First-principles data

According to GGA-PBEsol, trigonal Ir2RuSi2 [P-3m1, trigonal] has a ρ_0λ within the basal plane of 8.249 10⁻¹⁶ Ω m², a c-axis resistivity–mean free path product of 12.39 10⁻¹⁶ Ω m², a ν (Hill average) of 0.314, a longitudinal wave velocity of the polycrystalline aggregate of 5.561 km/s, a polycrystalline transverse sound velocity of 2.896 km/s and a Debye characteristic temperature from elastic data of 401.4 K.